Computed values

Task: estimate the r2SCAN molecular dynamics result for the recoil ejection of O from the surface of initially clean Al(111) surface with O at a coverage of 10.9 × 10¹⁴ cm⁻² (single trajectory, O bonded to 3 Al atoms of the slab and 0.02 Å lower than the highest atom, given 10.81 eV of kinetic energy along the outward normal, 0.83 nm² supercell, T = 0 K).
Answer: atomic-sphere magnetic moment of the O at t = 4.82 fs 0.00 μB, atomic-sphere magnetic moment of the O at t = 10.29 fs 0.00 μB, atomic-sphere magnetic moment of the O at t = 15.91 fs 0.59 μB, atomic-sphere magnetic moment of the O at t = 24.4 fs 0.99 μB, atomic-sphere magnetic moment of the O at t = 34.61 fs 1.14 μB and atomic-sphere magnetic moment of the O at t = 44.48 fs 1.23 μB